DFT results

Q: What does PBE+D4 give for the CaN2 (1 0 0) surface [I4/mmm, tetragonal] (10.6 Å slab)?
A: The electron work function is 2.5 eV.